Computed values

HSE06 run on AgYO2 (R-3m, no. 166) finished: magnetic moment = 0.0 μ_B/atom